First-principles data

1. Cr4HfNb in F-43m, #216, Co-for-Cr substitution, 1 in 16: optB86b-vdW D(E) averaged from about 0.4 eV below to about 0.4 eV above EF 0.995 states/eV per atom